DFT results

harmonic phonons in HSE06 (as a correction to r2SCAN's) gives tetragonal Li1 Lu1 O2 in I41/amd, #141 (element: Li) a lowest optical phonon at Γ (negative if imaginary) by HSE06 of 105 cm⁻¹, a highest phonon at Γ without the LO shift by HSE06 of 532 cm⁻¹, a lowest phonon among the waves that double the cell (negative if imaginary) by HSE06 of 39 cm⁻¹, a most imaginary phonon (negative, or 0 if there is none) by HSE06 of 0 cm⁻¹, a top of the phonon spectrum by HSE06 of 697 cm⁻¹ and a mean phonon frequency by HSE06 of 296 cm⁻¹.